First-principles data

solid Cd(C6H16N2)(hfac)2 (C6H16N2 has SMILES CCN(CC)CCN), molecular crystal, space group Pbca, 8 formula units per primitive cell, an ordered model of a disordered crystal; rev-vdW-DF2; average Cd–O bond length 2.330 Å; average Cd–N bond length 2.356 Å; shortest intermolecular O···H distance 2.11 Å; shortest intermolecular F···H distance 2.20 Å; shortest intermolecular F···C distance 3.00 Å; shortest intermolecular Cd···N distance 4.24 Å